{"compound": "Mg2ZnCd5O8", "space_group": "Cm", "method": "AM05", "remark": "doubtful: it includes the strain energy of another functional's geometry", "ΔH_mix relative to MgZn3O4 (Cmc21) and MgCd3O4 (Cmc21) [meV/atom]": 5.333}